First-principles data

Within a calculation of effective masses (r2SCAN on HSE06's structure, without spin-orbit coupling), In₂AlP₃ (I4̄m2) is found to have a holes' distance to the next band at their edge of 0.00 eV.
C (Fd-3m) was studied in a calculation of effective masses (r2SCAN on HSE06's structure, without spin-orbit coupling), where its holes' distance to the next band at their edge equals 0.00 eV.